First-principles data

G0W0@ωB97X-D3(BJ)//ωB97X-D3(BJ) predicts that gaseous GeMe3(NEt2) (name: (diethylamino)trimethylgermane) (remark: not checked against measurements) has an EB of occupied level 15 (numbered from the HOMO, degenerate levels grouped) of 20.6 eV, an EB of occupied level 16 (numbered from the HOMO, degenerate levels grouped) of 21.9 eV, an EB of occupied level 17 (numbered from the HOMO, degenerate levels grouped) of 22.5 eV, an EB of occupied level 18 (numbered from the HOMO, degenerate levels grouped) of 22.9 eV, an EB of occupied level 19 (numbered from the HOMO, degenerate levels grouped) of 24.1 eV and an EB of occupied level 20 (numbered from the HOMO, degenerate levels grouped) of 27.2 eV.